Q: What does r2SCAN+U give for Mn₂Pd₃O₈ in C2/m, #12?
A: The averaged Mn self-IFC is 131 N/m, the averaged Pd self-IFC is 592 N/m and the averaged O self-IFC is 214 N/m.

Q: What does r2SCAN+rVV10 give for BaAsSe₃ in P2₁/c, #14?
A: The averaged Ba self-IFC is 57 N/m, the averaged As self-IFC is 259 N/m and the averaged Se self-IFC is 97 N/m.

Task: estimate the r2SCAN meta-GGA result for Ca₂PtScO₆ in P2₁/c, #14.
Answer: averaged Ca self-IFC 105 N/m, averaged Pt self-IFC 732 N/m, averaged Sc self-IFC 208 N/m and averaged O self-IFC 182 N/m

Q: What does r2SCAN+U give for VB2O4 in C2/c?
A: The averaged V self-IFC is 250 N/m, the averaged B self-IFC is 500 N/m and the averaged O self-IFC is 394 N/m.

Task: estimate the r2SCAN meta-GGA result for AlTa₂O₆ in P4₂/mnm, #136.
Answer: averaged Al self-IFC 279 N/m, averaged Ta self-IFC 430 N/m and averaged O self-IFC 240 N/m

Q: What does r2SCAN meta-GGA give for AgCu4(AsO4)3 in C2/c?
A: The averaged Ag self-IFC is 45 N/m, the averaged Cu self-IFC is 207 N/m, the averaged As self-IFC is 706 N/m and the averaged O self-IFC is 256 N/m.

Task: estimate the r2SCAN meta-GGA result for SrLa₃V₄O₁₆ in P4̄m2, #115.
Answer: averaged Sr self-IFC 116 N/m, averaged La self-IFC 147 N/m, averaged V self-IFC 673 N/m and averaged O self-IFC 205 N/m

Q: What does r2SCAN meta-GGA give for Sr₂PtRuO₆ in C2/m, #12?
A: The averaged Sr self-IFC is 105 N/m, the averaged Pt self-IFC is 429 N/m, the averaged Ru self-IFC is 489 N/m and the averaged O self-IFC is 195 N/m.

Q: What does r2SCAN meta-GGA give for akimotoite (MgSiO₃)?
A: The averaged Mg self-IFC is 201 N/m, the averaged Si self-IFC is 506 N/m and the averaged O self-IFC is 320 N/m.

Q: What does r2SCAN meta-GGA give for BiZnO3 in R3?
A: The averaged Bi self-IFC is 303 N/m, the averaged Zn self-IFC is 105 N/m and the averaged O self-IFC is 142 N/m.

Task: estimate the r2SCAN meta-GGA result for VSi₂ in Fddd, #70.
Answer: averaged V self-IFC 267 N/m and averaged Si self-IFC 184 N/m

Q: What does r2SCAN+rVV10 give for BaAgP in P6₃/mmc, #194?
A: The averaged Ba self-IFC is 69 N/m, the averaged Ag self-IFC is 66 N/m and the averaged P self-IFC is 89 N/m.

Q: What does r2SCAN meta-GGA give for Li₂Sr₆Cr₂ON₈ in P1̄, #2?
A: The averaged Li self-IFC is 85 N/m, the averaged Sr self-IFC is 115 N/m, the averaged Cr self-IFC is 742 N/m, the averaged O self-IFC is 105 N/m and the averaged N self-IFC is 219 N/m.

Task: estimate the r2SCAN meta-GGA result for EuGe₃ in P6₃/mmc, #194.
Answer: averaged Eu self-IFC 64 N/m and averaged Ge self-IFC 76 N/m

Task: estimate the r2SCAN meta-GGA result for KV₅Se₈ in Cm, #8.
Answer: averaged K self-IFC 20 N/m, averaged V self-IFC 133 N/m and averaged Se self-IFC 119 N/m

Q: What does r2SCAN+rVV10 give for TlGeS₂ in Pnma, #62?
A: The averaged Tl self-IFC is 26 N/m, the averaged Ge self-IFC is 198 N/m and the averaged S self-IFC is 118 N/m.

Q: What does r2SCAN+U give for RbFe2F6 in Pnma?
A: The averaged Rb self-IFC is 24 N/m, the averaged Fe self-IFC is 266 N/m and the averaged F self-IFC is 110 N/m.

Q: What does r2SCAN meta-GGA give for Ca₂MgRuO₆ in P2₁/c, #14?
A: The averaged Ca self-IFC is 107 N/m, the averaged Mg self-IFC is 165 N/m, the averaged Ru self-IFC is 617 N/m and the averaged O self-IFC is 183 N/m.

Q: What does r2SCAN meta-GGA give for LuSn₂ in Cmcm, #63?
A: The averaged Lu self-IFC is 95 N/m and the averaged Sn self-IFC is 86 N/m.

Q: What does r2SCAN+U give for Gd3FeO6 in Cmc21?
A: The averaged Gd self-IFC is 223 N/m, the averaged Fe self-IFC is 335 N/m and the averaged O self-IFC is 169 N/m.

Q: What does r2SCAN+rVV10 give for Mg3In2Se6 in R3?
A: The averaged Mg self-IFC is 101 N/m, the averaged In self-IFC is 140 N/m and the averaged Se self-IFC is 114 N/m.

Q: What does r2SCAN meta-GGA give for Gd₃SbO₇ in Cmcm, #63?
A: The averaged Gd self-IFC is 208 N/m, the averaged Sb self-IFC is 589 N/m and the averaged O self-IFC is 191 N/m.

Q: What does r2SCAN meta-GGA give for Zr₄Pt₂N in Fd3̄m, #227?
A: The averaged Zr self-IFC is 178 N/m, the averaged Pt self-IFC is 123 N/m and the averaged N self-IFC is 156 N/m.

Task: estimate the r2SCAN+rVV10 result for CdZn4Te4S in Imm2.
Answer: averaged Cd self-IFC 83 N/m, averaged Zn self-IFC 91 N/m, averaged Te self-IFC 126 N/m and averaged S self-IFC 130 N/m